Simulation summary

When RuIrSr₄O₈ (No. 65) is calculated with DFT (PBEsol) (remark: doubtful: the cell and its end members may not have kept one structure), the ΔE_mix vs. I4/mmm Sr₂RuO₄ and I4/mmm Sr₂IrO₄ is -2.449 meV per atom.